Calculations on La4CuAg2In intermetallic (R-3m) with SOGGA yield a theoretical energy band gap of 0.0 eV.

Calculations on Hg8Cd2SeS5Te4 (Cm) with HISS yield a theoretical energy band gap of 0.0 eV.

With GW (G0W0@r2SCAN), we obtain for Cd4SSe2Te (Amm2) (at 2 GPa) a theoretical energy band gap of 1.2 eV.

With PBEsol, we obtain for 27H-SiC (P3m1) a theoretical energy band gap of 1.8 eV. Experiment gives SiC (4H, P63mc) a band gap of 3.28 eV.